DFT results

Within PBEsol, Mg2Rh2Sr in #127 is found to have an elastic stiffness coefficient c33 of 124.7 GPa, an elastic stiffness coefficient c44 of 29.41 GPa, a Poisson's ratio (Voigt–Reuss–Hill average) of 0.296, a longitudinal wave velocity of the polycrystalline aggregate of 4.607 km/s, a S-wave velocity of the polycrystalline material of 2.481 km/s and a θD from the mean sound velocity of 311.9 K.
Within PBEsol, Mo3Ta4 in #160 is found to have an elastic stiffness coefficient c33 of 343.1 GPa, an elastic stiffness coefficient c44 of 88.26 GPa, a Poisson's ratio (Voigt–Reuss–Hill average) of 0.360, a longitudinal wave velocity of the polycrystalline aggregate of 4.809 km/s, a S-wave velocity of the polycrystalline material of 2.248 km/s and a θD from the mean sound velocity of 296.0 K.
Within PBEsol, AgCu2Sb2Sr in #164 is found to have an elastic stiffness coefficient c33 of 70.64 GPa, an elastic stiffness coefficient c44 of 25.42 GPa, a Poisson's ratio (Voigt–Reuss–Hill average) of 0.377, a longitudinal wave velocity of the polycrystalline aggregate of 3.428 km/s, a S-wave velocity of the polycrystalline material of 1.522 km/s and a θD from the mean sound velocity of 184.4 K.
Within PBEsol, Bi2CdK4 in #166 is found to have an elastic stiffness coefficient c33 of 28.14 GPa, an elastic stiffness coefficient c44 of 2.57 GPa, a Poisson's ratio (Voigt–Reuss–Hill average) of 0.305, a longitudinal wave velocity of the polycrystalline aggregate of 2.297 km/s, a S-wave velocity of the polycrystalline material of 1.216 km/s and a θD from the mean sound velocity of 113.1 K.